DFT results

| crystal | space group | case | theory | remark | result |
|---|---|---|---|---|---|
| InP | F-43m | ordered alloy with Ga on 1 of 8 In sites, neutral In7GaP8 cell of symmetry F-43m, in tension along [111], other stresses relaxed | r2SCAN meta-GGA | - | E$_{strain}$ at tensile strain ε = 1% 0.9 meV per atom; E$_{strain}$ at tensile strain ε = 2.5% 5.7 meV per atom; E$_{strain}$ at tensile strain ε = 5% 22.1 meV per atom; E$_{strain}$ at tensile strain ε = 7.5% 48.4 meV per atom; E$_{strain}$ at tensile strain ε = 10% 83.2 meV per atom; E$_{strain}$ at tensile strain ε = 12.5% 124.5 meV per atom |
| GeTe (germanium telluride) | R3m | polar rhombohedral structure, in biaxial tension in (10-10), equal strains in the plane, free along its normal | r2SCAN meta-GGA | past the first instability in r2SCAN | energy relative to the unstrained crystal at 18% in-plane biaxial strain 179.2 meV per atom; energy relative to the unstrained crystal at 20% in-plane biaxial strain 206.7 meV per atom; energy relative to the unstrained crystal at 22% in-plane biaxial strain 233.5 meV per atom |
| WS2 | P63/mmc | 2H polytype, in shear on (10-10) along [-12-10], other stresses relaxed | r²SCAN+rVV10 | - | elastic strain energy per atom at a shear strain of 1.4% 1.1 meV per atom; elastic strain energy per atom at a shear strain of 3.5% 6.8 meV per atom; elastic strain energy per atom at a shear strain of 7% 26.6 meV per atom; elastic strain energy per atom at a shear strain of 10.5% 58.3 meV per atom |
| TaSi$_{2}$ (tantalum disilicide) | P6$_{2}$22 | C40 structure, in shear on (11-20) along [0001], other stresses relaxed | r2SCAN meta-GGA | - | elastic strain energy per atom at a shear strain of 22.8% 286.6 meV per atom; elastic strain energy per atom at a shear strain of 24.5% 299.6 meV per atom |
| CuI (copper(I) iodide) | F$\bar{4}$3m | in tension along [100], other stresses relaxed | r2SCAN meta-GGA | past the first instability in r2SCAN | E$_{strain}$ at tensile strain ε = 45% 460.2 meV per atom; E$_{strain}$ at tensile strain ε = 47.5% 506.8 meV per atom; E$_{strain}$ at tensile strain ε = 50% 554.6 meV per atom; E$_{strain}$ at tensile strain ε = 52.5% 603.1 meV per atom; E$_{strain}$ at tensile strain ε = 55% 652.4 meV per atom; E$_{strain}$ at tensile strain ε = 57.5% 702.4 meV per atom |